Na5CuO2Te in P4/mmm
functional: GGA-PBEsol
G_VRH: 15.89 GPa
Hill Young's modulus EH: 41.32 GPa
elastic stiffness constant C11: 62.80 GPa
elastic stiffness constant C12: 12.50 GPa
elastic stiffness constant C13: 23.73 GPa